When the reaction Ru(dmpd)* + H2 → RuH(dmpd)* + H* (with that H on an atom that held the fragment) on amorphous HfO2 with 6.7 OH/nm² after O-H* + Ru(dmpd)2 → O-Ru(dmpd)* + Hdmpd (1.19 nm² cell) is calculated with r2SCAN+rVV10 (remark: not checked against measurements; one patch of a glass that a learned potential made; the precursor's own reaction is doubtful), the energy barrier with respect to the adsorbed state is 0.92 eV and the saddle-point energy relative to the isolated reactants is 0.52 eV.
When the reaction Hf(NMe2)4 → C8H23HfN4* + H* (by C-H scission; Hf(NMe2)4 = tetrakis(dimethylamido)hafnium) at a full inhibitor layer of (dimethylamino)dimethyl(octyl)silane (bound by SiMe2(nOct)(NMe2) → SiC11H26N* + CH3*; 1.3 per nm²) on bare W(110) slab (1.48 nm² cell) is calculated with optB88-vdW//r2SCAN+rVV10 (remark: not checked against measurements; its electronic state is in doubt), the energy barrier with respect to the adsorbed state is 1.15 eV and the ΔEr for forming the adsorbed products from the non-interacting reactants is -0.54 eV.
We ran r2SCAN+rVV10 on the reaction F* + Hf(NMe2)4 → NMe2* + HfF(NMe2)3 (Hf(NMe2)4 = tetrakis(dimethylamido)hafnium) on F-terminated TiN(111) (a full F monolayer on the sites of the next N layer) (0.93 nm² cell) (remark: this method missed its lab check on barriers; crowded by its periodic images; the saddle may be that of another motion) and found that its energy barrier with respect to the adsorbed state is 1.51 eV and its saddle-point energy relative to the isolated reactants is 0.80 eV.
We ran optB88-vdW//r2SCAN+rVV10 on the reaction Ta(NtBu)(NMe2)3 → Ta(NtBu)(NMe2)2* + NMe2* (Ta(NtBu)(NMe2)3 = (tert-butylimido)tris(dimethylamido)tantalum) at a full inhibitor layer of (dimethylamino)trimethylsilane (bound by SiMe3(NMe2) → SiC5H14N* + ½ H2; 1.9 per nm²) on bare Ru(0001) (1.57 nm² cell) (remark: not checked against measurements; from a constrained structure, not a true saddle; the inhibitors move aside, over an unknown barrier) and found that its energy barrier with respect to the adsorbed state is 2.36 eV.
When the reaction Rh(acac)3 → Rh(acac)2* + acac* (Rh(acac)3 = tris(acetylacetonato)rhodium) on bare Cu(111) slab (1.48 nm² cell) is calculated with r2SCAN+rVV10 (remark: this method missed its lab check on barriers; a lower, reacted state exists), the energy barrier with respect to the adsorbed state is 0.65 eV.
When the reaction Co(CO)2* + H2 → CoH(CO)2* + H* (with that H on an atom that held the fragment) on amorphous SiO2 with adsorbed O-Co(CO)2* (OH density 4.1 per nm²) from the reaction of CpCo(CO)2 with O-H* that releases cyclopentadiene (1.45 nm² cell) is calculated with rev-vdW-DF2//r2SCAN+rVV10 (remark: not checked against measurements; a higher saddle may lie on the way; a lower path may exist; one patch of a glass that a learned potential made; other bonds change too; the precursor's own reaction is doubtful; the slab has a lower form), the energy barrier with respect to the adsorbed state is 0.76 eV and the saddle-point energy relative to the isolated reactants is 0.73 eV.
When the reaction Si-H* + MoCl5 → Si-MoCl4* + HCl on β-Si3N4(0001) with 6.0 Si-H/nm² and 6.0 NH/nm² (1.50 nm² cell) is calculated with HSE06-D3(BJ)//r2SCAN+rVV10 (remark: r2SCAN+rVV10 missed its lab check on barriers; an approximate top, which may be no true saddle; includes a rearrangement of the surface; the adsorbed molecule has a nearly broken bond), the energy barrier with respect to the adsorbed state is 2.04 eV.
When the reaction MoO2(acac)2 → MoO2(acac)* + acac* (opening one of the surface's Si-Si bonds; MoO2(acac)2 = bis(acetylacetonato)dioxomolybdenum) on Si(100)-(2×1), with one H on each dimer atom (2.36 nm² cell) is calculated with r2SCAN+rVV10 (remark: this method missed its lab check on barriers; a higher saddle may lie on the way; an unconfirmed saddle), the energy barrier with respect to the adsorbed state is 1.74 eV and the saddle-point energy relative to the isolated reactants is 0.96 eV.